the reaction IrCp(CO)2* → Ir(cyclo[CCHCHCHCH])(CO)2* + H* on Al/Ir-terminated IrAl(110) by optB88-vdW//rev-vdW-DF2 (remark: this method puts whole depositions too far uphill) -> reaction energy (each species adsorbed separately) -0.22 eV
CCHCHCCHCHCHCO* → CHCHCHCCHCHC* + CO* on Rh(211) by RPBE//rev-vdW-DF2 (remark: not checked against measurements) -> reaction energy (each species adsorbed separately) -1.25 eV
Si₂H₆_ad → 2 SiH₃_ad on Mo(111) by r2SCAN+rVV10//rev-vdW-DF2 (remark: not checked against measurements) -> reaction energy (each species adsorbed separately) -3.78 eV
amorphous SiO₂ with a surface OH concentration of 4.1 per nm², reaction O-SiH2(NHtBu)* + H2O → O-SiH2(OH)* + tBuNH2 (co-reactant's ligand exchange; following O-H* + SiH2(NHtBu)2 → O-SiH2(NHtBu)* + tBuNH2; the grafted Si is bonded to one O of the surface), 1.45 nm² cell by ωB97M-V//r2SCAN+rVV10 with a CCSD(T) cluster correction (remark: not checked against measurements; one patch of a glass that a learned potential made; the by-product is still bonded) -> reaction energy (from the separated reactants to the adsorbed products, before desorption) -0.34 eV, desorption energy of the gaseous product 0.13 eV
clean tungsten (110) surface, reaction toluidine → C7H8N* + H* (by C-H scission; toluidine = p-toluidine), 1.13 nm² cell by optB88-vdW//r2SCAN+rVV10 (remark: not checked against measurements) -> reaction energy (from the separated reactants to the adsorbed products) -3.51 eV
elementary step Ti(NH₂)* → Ti* + NH₂* on the N/Ti-terminated TiN(100) slab by optB88-vdW//rev-vdW-DF2 (remark: this method puts whole depositions too far uphill) -> reaction energy (each species adsorbed separately) 1.35 eV
amorphous Si₃₆F₈O₆₈ representing fluorosilicate glass (SiOF) with 7 at.% F, reaction Si-O + NH3 → Si-NH2 + H-O of one molecule with one Si-O bond, at one 1.62 Å bond picked as typical, with the attacked Si bonded to 4 O, and the leaving O to 2 Si at an angle of 150° to the bond by PBE0-D3(BJ) on r2SCAN+rVV10 geometries (remark: the same calculation in r2SCAN+rVV10 missed its lab check on reaction energies; the glass is a bond-switching model) -> reaction energy (from the free gas and the empty glass, negative if favourable) 0.75 eV
AlN(0001), with NH2 on three in four of the top Al atoms and NH3 on the rest, carrying the product of Ru(tmm)(CO)3 → Ru(tmm)(CO)2* + CO, reaction Ru(tmm)(CO)2* + H2 → RuH(CO)2(tmm·H)* (and then RuC6H8O2 leaves to the gas), 1.00 nm² cell by rev-vdW-DF2//r2SCAN+rVV10 (remark: not checked against measurements; the polar slab has an unscreened field; the precursor's own reaction is doubtful) -> reaction energy (from the separated reactants to the adsorbed products, with the surface annealed) -0.53 eV, reaction energy (from the separated reactants to the separated products, with the surface annealed) -0.01 eV, desorption energy of the gaseous product 0.52 eV